Computed values

1. t-phase ZrO$_2$ (P42/nmc) with 12.5% Ga (cation-site basis) and 3.12% compensating O vacancies (O-site basis), fully relaxed, single Zr$_{28}$Ga$_4$O$_{62}$ SQS: r2SCAN+rVV10 (remark: the tetragonal cell is distorted, and is tetragonal only on average) volume per cation site 33.25 Å³
2. gaseous ZrPhCl3, name: trichloro(phenyl)zirconium: binary-encounter-Bethe (BEB) theory on Hartree-Fock orbitals with an ωB97M-V threshold (remark: not checked against measurements; Hartree-Fock's electronic state may differ from DFT's) total electron impact ionisation cross-section at 70 eV 24.5 Å², total electron impact ionisation cross-section at 100 eV 23.8 Å², total electron impact ionisation cross-section at 200 eV 18.8 Å², total electron impact ionisation cross-section at 500 eV 11.0 Å², total electron impact ionisation cross-section at 1000 eV 6.63 Å²
3. H-terminated Si$_{0.5}$Ge$_{0.5}$(100)-(2×1) with one H per dimer atom, reaction Si-H* + AlMe3 → Si-AlMe2* + CH4 (ligand exchange on a hydrogen-ended surface), A = 1.22 nm² per surface cell: r2SCAN+rVV10 (remark: not checked against measurements; one random arrangement of the alloy) forward reaction barrier from the adsorbed state 0.91 eV, transition state energy with respect to the isolated reactants 0.40 eV, E$_a$,rev (from adsorbed products) 1.31 eV, energetic span of the reaction path, desorption included (largest rise from any state to a later one) 0.91 eV
4. a-HfO$_2$ (6.7 OH/nm²), reaction [C2F3O2]* + Hf(NMe2)4 → NMe2* + [C2F3O2]Hf(NMe2)3* (Hf(NMe2)4 = tetrakis(dimethylamido)hafnium) at a full inhibitor layer of CF3COOH (bound by CF3COOH + OH* → C2O2F3* + H2O; 4.2 per nm²), 1.19 nm² slab cell, gas phase at 10 Pa: transition-state theory on r2SCAN+rVV10 (remark: not checked against measurements; from a constrained structure, not a true saddle; one patch of a glass that a learned potential made; the constraint may raise the top; the top lies beyond the product, and no barrier on the way was located; with estimated vibrations) log10 A (s⁻¹), reaction from the adsorbed state, 250 °C 7.5
5. adsorbed TiF$_4$ on the hydroxylated (-111) surface of monoclinic ZrO$_2$, with 4.5 bridging OH groups per nm², adsorbed as the whole molecule, 0.75 per square nanometre: r2SCAN+rVV10 in VASP (remark: not checked against measurements; a bond of the surface opens) ΔE$_{ads}$ (negative means binding) -3.11 eV
6. antipolar Pbca HfO$_2$ co-doped with 12.5% La on the cation sublattice and 6.25% F on the anion sublattice, fully relaxed, single Hf$_{28}$La$_4$O$_{60}$F$_4$ SQS: r2SCAN+rVV10 volume per cation site 34.65 Å³
7. amorphous In-Ga-Zn oxide (In:Ga:Zn = 2:1:3), Zn atom (bonded to 4 O; 3.66 Å from the defect) at an O vacancy holding one H (charge -1; as H on metal; the missing O was bonded to 1 In and 2 Zn; nearest metals Zn at 1.9 Å, Zn at 2.2 Å, In at 2.4 Å, In at 2.8 Å and Zn at 3.1 Å): DFT-r2SCAN (remark: such values missed their lab check; a learned potential made the glass; it may ionize in a larger cell; metals trap two of the electrons, and in HSE06 such forms are almost never as stable as charge +1) ⁶⁷Zn NQCC (C_Q) 28.2 MHz, electric field gradient asymmetry parameter 0.53
8. Si(100)-(2×1), with one H on each dimer atom, etch step (*Si)2(*SiH)SiF + HCl(g) → (*Si)(*SiH)SiClF + *SiH (HCl breaking the Si-Si back bond), 1.18 nm² cell: transition-state theory on ωB97M-V//r2SCAN+rVV10 with a CCSD(T) cluster correction (remark: r2SCAN+rVV10 missed its lab check on barriers) log10 of the rate in s⁻¹ at which a free site reacts over the barrier with the gas at 1 Torr, 25 °C -19.1, log10 of the rate in s⁻¹ at which a free site reacts over the barrier with the gas at 1 Torr, 250 °C -9.6, log10 of the rate in s⁻¹ at which a free site reacts over the barrier with the gas at 1 Torr, 600 °C -4.4, log10 k (k in s⁻¹) at 25 °C, starting from the adsorbed state -13.7, log10 k (k in s⁻¹) at 250 °C, starting from the adsorbed state -2.5, log10 k (k in s⁻¹) at 600 °C, starting from the adsorbed state 3.4
9. unsupported ultrathin film of rutile-phase SnO$_2$ (P42/mnm) consisting of 6 cation planes parallel to (101), O → 2 Cl substitution, 1 per 27 Å² on each side: r2SCAN+rVV10 (remark: not checked against measurements) effective coordination number in cation layer 1 from the surface, averaged over both faces 5.2, effective coordination number in cation layer 2 from the surface, averaged over both faces 6.0, effective coordination number in cation layer 3 from the surface, averaged over both faces 6.0
10. AlRh (Pm-3m), free-standing (110) nanofilm (thickness 1.05 nm), 5 layers of atoms, upper face decorated with ordered oxygen adatoms (8 nm⁻²), J ∥ [1-10], T = 300 K: DFT-r2SCAN (remark: not checked against measurements) Sharvin conductance per unit width 4.15 G₀/nm, ballistic conductance per unit cross-sectional area 0.306 ×10¹⁵ S/m², ballistic conductance per unit area relative to bulk 0.743, σ/σ$_{bulk}$ in the constant relaxation time approximation with τ = τ$_{bulk}$ 0.441, ballistic conductance relative to the clean film along the same crystal direction 0.790
11. clean (110) facet of W, reaction Hf(NEtMe)4 → Hf(NEtMe)3* + NEtMe* (Hf(NEtMe)4 = tetrakis(ethylmethylamido)hafnium) at a full inhibitor layer of (dimethylamino)trimethylsilane (bound by SiMe3(NMe2) → SiC5H14N* + ½ H2; 2.0 per nm²), 1.48 nm² slab cell, gas phase at 10 Pa: transition-state theory on rev-vdW-DF2//r2SCAN+rVV10 (remark: not checked against measurements; its electronic state is in doubt; the inhibitors move aside, over an unknown barrier; with estimated vibrations) decadic logarithm of the rate coefficient in s⁻¹ for reaction out of the adsorbed state at 250 °C -13.4
12. Mg-doped ZnO (P63mc, 1.39% of Zn sites substituted, 5.9×10²⁰ cm⁻³), neutral dopants in a periodic supercell, undoped r2SCAN lattice parameters, without SOC: DFT-r2SCAN (remark: not checked against measurements) host-band free-carrier density normalised to the dopant density 0.00
13. a-InGaZnO$_4$ at a low density of 5.24 g/cm³, Ga atom (bonded to 4 O at 1.83 to 1.90 Å), pristine, quenched model 5: LAK on r2SCAN geometries (remark: such values missed their lab check; a learned potential made the glass) nuclear quadrupole coupling constant C_Q of ⁷¹Ga 11.8 MHz
14. gaseous FeCp(CO)⁻, anion of: carbonyl(cyclopentadienyl)iron: ωB97M-V//ωB97X-D3(BJ) (remark: spin-contaminated) GS spin multiplicity 3
15. Mo$_3$Si (Pm-3n), Si-site vacancy: PBEsol + dilute-defect thermodynamics with r2SCAN vibrations (remark: the same calculation in r2SCAN missed its lab check on diffusion in compounds) log10 c$_{eq}$ (per lattice site) at 400 °C, stoichiometric composition -22.0, log10 of the equilibrium defect site fraction (per lattice site) at 400 °C, 0.2 at.% Mo excess -15.1, log10 of the equilibrium defect site fraction (per lattice site) at 400 °C, 0.2 at.% Si excess -28.9
16. Si-doped wurtzite ZnO with Si on 4.17% of cation sites and charge-compensating vacancies on 4.17% of cation sites, fully relaxed, single Zn$_{44}$Si$_2$O$_{48}$ SQS, single domain: DFT-HSE06 (remark: not checked against measurements) C$_{11}$ 187 GPa, C$_{12}$ 101 GPa, C$_{13}$ 87 GPa, C$_{33}$ 195 GPa, C$_{44}$ 40 GPa
17. Mg atom inserted into amorphous Ta$_2$N, atom relaxed after insertion at the largest voids, unweighted mean over sites: PBEsol on r2SCAN geometries (remark: the same calculation in r2SCAN missed its lab check; a learned potential made the glass; the glass settled further at some sites; single hops understate the barrier to diffusion) lowest barrier for a single hop 2.11 eV, formation energy of the saddle-point configuration of the lowest-barrier hop, with μ_Mg = E(bulk Mg) 2.67 eV
18. beta-Ga2O3 (C2/m), Sb on Ga's site, octahedral Ga site, neutral, 1e20 defects/cm³, 300 K, relaxation-time approximation: PBEsol (partly with r2SCAN force constants) + T-matrix and Boltzmann transport (remark: the same calculation in r2SCAN missed its lab check) phonon frequency f_50 at 50% of the accumulated κ$_{ph}$ 2.2 THz, phonon mean free path ℓ at which the normalised accumulated κ is 50% 43 nm
19. borophosphosilicate glass with three B and two P to 14 Si (modelled as Si28B6P4O75), reaction Si-O + HF → Si-F + H-O of one molecule with one Si-O bond, at one 1.62 Å bond picked as typical, with the attacked Si bonded to 4 O, and the leaving O to 2 Si at an angle of 143° to the bond: r2SCAN on r2SCAN+rVV10 geometries (remark: not checked against measurements; the glass is a bond-switching model) insertion energy of the intact molecule from the gas phase to a site beside the bond in the empty glass -0.17 eV
20. Mg-doped polar orthorhombic Hf$_{0.5}$Zr$_{0.5}$O$_2$ (Pca2₁) with Mg on 3.12% of cation sites and charge-compensating vacancies on 1.56% of O sites, (001) film, -2% epitaxial strain, one Zr$_{16}$Hf$_{15}$MgO$_{63}$ SQS supercell: r2SCAN+rVV10 (remark: not checked against measurements) a-axis lattice constant 5.137 angstrom, cell length b 4.937 angstrom, cell length c 5.142 angstrom
21. tetragonal (P42/nmc) HfO2 with Mg on 6.25% of the cation sites and compensating vacancies on 3.12% of the O sites, stress-free, one quasi-random Hf30Mg2O62 cell: r2SCAN+rVV10 (remark: not checked against measurements; the tetragonal cell is distorted, and is tetragonal only on average) direction-averaged optical permittivity 4.61
22. H* + BI* → B* + HI* on Mo(321): harmonic transition-state theory on optB88-vdW//rev-vdW-DF2 (remark: the same calculation in rev-vdW-DF2 missed its lab check on barriers; only an estimate, as no saddle converged) log10(k$_f$/s⁻¹) at 200 °C, per site at unit coverages 2.9, log10(k$_f$/s⁻¹) at 300 °C, per site at unit coverages 4.8, log10(k$_f$/s⁻¹) at 400 °C, per site at unit coverages 6.2
23. wurtzite GaN with Sc on 25% of the cation sites, (0001) film at -1% biaxial strain, one quasi-random Ga36Sc12N48 cell, uniform polarization reversal through the layered hexagonal structure: DFT-r2SCAN (remark: not checked against measurements) energy barrier to polarisation reversal, ΔE$_b$ 440.7 meV per formula unit, energy difference between the reversed and initial states at fixed dopant positions 1.9 meV per formula unit
24. Rh (Fm-3m), interstitial B (B$_{\mathrm{i}}$) diffusion: DFT-r2SCAN (remark: this method missed its lab check on diffusivities) classical energy barrier to three-dimensional migration (no ZPE) 2.18 eV, activation barrier for 3D migration including zero-point vibrational energy 2.15 eV
25. the reactant complex of the gas-phase reaction Si(OCH3)3(CH2CH2CH3) + Si(O)(OSiH3)3 → Si(OCH3)3(CH2CHCH3) + Si(OH)(OSiH3)3, doublet; second reactant: a molecular model of a non-bridging oxygen, which is an Si-O radical; surface modeled: silica: ωB97M-V//ωB97X-D3(BJ) (remark: not checked against measurements) enthalpy relative to the separated reactants at 298 K -46.5 kJ mol⁻¹
26. gas-phase reaction Si(CH3)3(OC(CF3)(CHC(CF3)(O))) → Si(CH3)3(OC(CF3)(CHCO)) + CF3: CCSD(T)//PBE0-D3(BJ) (remark: not checked against measurements) 298 K enthalpy of reaction 352.3 kJ mol⁻¹
27. aqueous cleavage of the Si-Si bond of SiH3-SiH3 (a cluster model of silicon) by water (helped by NH3), 3 extra explicit H2O, [etchant] = 1 M, associative pathway: DLPNO-CCSD(T)/CBS//B3LYP-D4 plus ωB97M-V/SMD solvation (remark: this method missed its lab check) Gibbs free energy of activation ΔG‡ at 25 °C for the greatest climb from the reactants or any previously reached minimum 92.8 kJ mol⁻¹, per-bond log10 TST rate (rate in s⁻¹) for 1 M etchant at T = 25 °C -3.5
28. Pt(111)/amorphous HfO$_2$/Pt(111) stack, mean line of the regular O atoms 3 to 5.5 Å from the metal in the amorphous HfO2 in a stack: r2SCAN ΔSCF (remark: one small model of the interface; the stack has a lower, rebuilt form; the oxide's binding energies are probably too high) O 1s CEBE (zero at E$_F$, scale calibrated to one measured line) 529.63 eV
29. short-circuited metal-insulator-metal stack (metal: Pt(111), insulator: wurtzite Al$_{0.67}$Sc$_{0.33}$N(0001)), 16 cation layers thick, ordered alloy with minority cations in zigzag chains, fcc Pt strained to match the film, abrupt interfaces, single domain: HSE06 band edges on the r2SCAN+rVV10 line-up (remark: this method missed its lab check) Φ$_n$ (P pointing away from the interface) 2.20 eV, conduction-band offset from the electrode Fermi level (P toward the interface) 2.53 eV, hole barrier height for polarization directed away from the interface 2.02 eV, hole Schottky barrier height with polarization pointing toward the interface 1.70 eV
30. wurtzite ZnO, O self-interstitial, charge 0, C1 but nearly Cs symmetry, atom: the defect's O, with 1 O and 2 Zn as neighbours: DFT-r2SCAN largest principal self-force constant with all other atoms frozen 27.5 eV/Å², self-force constant along the middle principal axis with the rest of the lattice frozen 17.7 eV/Å², on-site force constant along the softest direction (all other atoms fixed) 2.23 eV/Å²
31. tetragonal (P4mm) KNbO$_3$(001) sandwiched between short-circuited Pt(001) electrodes, 17 cation planes thick, ending in NbO2, fcc Pt strained to fit the film, abrupt single-domain model: spin-polarized r2SCAN+rVV10 on geometries relaxed without spin (remark: the same calculation in HSE06 missed its lab check; sensitive to the k-mesh; carriers spilled into the film in r2SCAN+rVV10, so barriers and fields reflect a pinned band edge, not the interface) Φ$_n$ (P pointing away from the interface) 0.06 eV, conduction-band offset from the electrode Fermi level (P toward the interface) -0.48 eV, hole barrier height for polarization directed away from the interface 1.92 eV, hole Schottky barrier height with polarization pointing toward the interface 2.46 eV
32. a-InGaZnO (In:Ga:Zn = 3:1:2), In atom (bonded to 4 O and 1 H; to 5 O without the defect; 1.90 Å from the defect) at an O vacancy holding one H (charge +1; as H on metal; the missing O was bonded to 2 In and 2 Zn; nearest metals Zn at 1.8 Å, In at 2.1 Å, In at 2.5 Å, Zn at 2.6 Å and In at 3.1 Å): DFT-r2SCAN (remark: not checked against measurements; a learned potential made the glass; without the cell's charged background, about 0.2 eV higher per unit of positive charge; with the core hole its sign may differ) initial-state In 1s core-level binding energy shift relative to the In average in the defect-free film 0.31 eV, In 1s binding energy shift in the initial-state approximation, relative to the same atom without the defect 0.30 eV